DFT results

* HfCu2Se3 (space group C2/m), vacancy on the hafnium sublattice: r²SCAN with HSE06 band edges (remark: further charges may be stable) unpaired electrons (charge 0) 0.00, unpaired electrons (charge -1) 1, unpaired electrons (charge -2) 0.00, unpaired electrons (charge -3) 1
* fluorite ceric oxide, chromium in an interstitial position: r²SCAN with HSE06 band edges (remark: further charges may be stable) unpaired electrons (charge +6) 0.00, unpaired electrons (charge +5) 1, unpaired electrons (charge +4) 2, unpaired electrons (charge +3) 3, unpaired electrons (charge +2) 0.00
* Mg8B5N10I (space group Imma), vacancy on the boron sublattice, site 8h at 0 0.11 0.1: r²SCAN with HSE06 band edges unpaired electrons (charge +3) 0.00, unpaired electrons (charge +2) 1, unpaired electrons (charge +1) 2, unpaired electrons (charge 0) 1, unpaired electrons (charge -1) 0.00
* rutile hafnium(IV) oxide, substitutional tantalum on the hafnium site: r²SCAN with HSE06 band edges unpaired electrons (charge +1) 0.00, unpaired electrons (charge 0) 1, unpaired electrons (charge -1) 2, unpaired electrons (charge -2) 1, unpaired electrons (charge -3) 0.00